Calculated properties

orthorhombic cesium sodium gallium phosphide (Cs2NaGaP2) (Ibam) by DFT (r2SCAN) -> bulk modulus 20 GPa
orthorhombic ordered SnSe0.5S0.5 (Pmc21) by r2SCAN+rVV10 -> bulk modulus 32 GPa
tetragonal Sc5P4Se (I4/m) by DFT (r2SCAN) -> bulk modulus 101 GPa
monoclinic nickel rhodium arsenide (NiRhAs6) (C2/m) by r2SCAN+rVV10 -> bulk modulus 118 GPa
CoSn3 (Cmce) by DFT (r2SCAN) -> bulk modulus 51 GPa
MoBr2Cl (Pmmn) by r2SCAN+U+rVV10 -> bulk modulus 14 GPa
CuGa2O4 (I41/amd) by r2SCAN+U -> bulk modulus 188 GPa
orthorhombic titanium niobium silicide (Ti2NbSi) (Cmcm) by DFT (r2SCAN) -> bulk modulus 157 GPa
triclinic Rh-Bi compound RhBi2 (P-1) by r2SCAN+rVV10 -> bulk modulus 47 GPa
hexagonal calcium zinc silicide (CaZnSi) (P-6m2) by DFT (r2SCAN) -> bulk modulus 60 GPa
trigonal Mg3Si2O5(OH)4 (P31m) by r2SCAN+rVV10 -> bulk modulus 79 GPa
Y4Bi2O (I4/mmm) by DFT (r2SCAN) -> bulk modulus 72 GPa
triclinic ordered Sb2Se2.25S0.75 (P-1) by r2SCAN+rVV10 -> bulk modulus 26 GPa
cubic erbium aluminum fluoride (ErAlF6) (Fm-3m) by r2SCAN+rVV10 -> bulk modulus 109 GPa
orthorhombic Hg3Se2S (Imm2) by DFT (PBEsol) -> bulk modulus 54 GPa
orthorhombic copper manganese selenide (Cu2MnSe4) (Imma) by DFT (r2SCAN) -> bulk modulus 67 GPa
ThAl2 (P6/mmm) by DFT (LDA) -> bulk modulus 95 GPa
Ca3Bi2Te6 (R-3m) by r2SCAN+rVV10 -> bulk modulus 34 GPa
tetragonal ThSiTe (I4/mmm) by r2SCAN+rVV10 -> bulk modulus 81 GPa
orthorhombic lutetium iridium boride (Lu2Ir3B6) (Cmmm) by DFT (r2SCAN) -> bulk modulus 241 GPa
Sr2InReO6 (P21/c) by DFT (r2SCAN) -> bulk modulus 162 GPa
tetragonal praseodymium rhodium silicide (PrRh2Si2) (I4/mmm) by DFT (r2SCAN) -> bulk modulus 145 GPa
tetragonal iron indium gallium antimonide (FeIn8Ga7Sb16) (I-42m) by r2SCAN+rVV10 -> bulk modulus 50 GPa
LiTlMgSe3 (Cm) by r2SCAN+rVV10 -> bulk modulus 37 GPa